First-principles data

Compound, Space group, Case, Method, Result
CsLaTeSe, "R3m, rhombohedral", -, GW (G0W0@PBEsol), calculated energy band gap 2.62 eV
Pt₂Cl₅F₃, "Cm, monoclinic", -, PBEsol, E_f -0.74 eV per atom
epsilon1-copper germanide, "Pmmn, orthorhombic", ε_biax = +1.5% in the (001) plane, MS0, mean density of states in a window of roughly ±0.2 eV centred on EF 0.258 states/eV per atom
MgZn₂F₆, "P3̄1m, trigonal", -, rMS-RPBEl, atomic volume 11.9 Å^3/atom
TaRu₂In, "P4/mmm, tetragonal", -, r2SCAN, atomic volume 16.1 Å^3/atom
LaFeCo₂, "R3̄m, rhombohedral", -, PBEsol+SOC, magnetization M 0.96 μ_B/atom
SrLa₂S₂F₄, "I4/mmm, tetragonal", ε_biax = +0.5% in the (001) plane, HSE06, calculated Eg^dir 2.750 eV; strain energy 0.427 meV/atom; mean in-plane stress σ∥ (positive = tensile) 0.755 GPa
Bi₃SbTe₆, "Cm, monoclinic", -, vdW-DF2, "energy of mixing ΔE_mix (reference states: Sb₂Te₃ and Bi₂Te₃, both in space group P3̄m1) 0.502 meV/atom"